1. γ-InSe (R3m), -2% uniaxial strain along [1-100]: r2SCAN+D3(BJ) minimum optical phonon frequency ω_min at the Γ point (imaginary modes negative) 39.92 1/cm
2. NaKPH (P3m1): HISS K0 19 GPa
3. ordered GeSe1.5S0.5 (Fmm2): DFT-r2SCAN minimum optical phonon frequency ω_min at the Γ point (imaginary modes negative) -89.53 1/cm
4. SnGe2SiO8 (Immm): TM mean atomic volume 9.8 Å³ per atom
5. Zn2CdCaS4 (Amm2), -0.75% uniaxial strain parallel to [100]: DFT-r2SCAN longest Zn–X distance (X = first-shell neighbor) 2.408 Å, mean ε_trans 0.223 %
6. ordered Mo2CSi0.5Ge0.5 (P-6m2): DFT (LDA) E_f -0.19 eV/atom
7. Co4IrNb (F-43m): DFT-r2SCAN a-axis lattice constant 6.674 Å, crystal density 11.64 g/cc, nearest-neighbor distance averaged over all atoms 2.491 Å
8. ordered YNiGe0.5Si0.5 (P-6m2): PET-OMat-S (machine-learned potential) E_f -0.78 eV/atom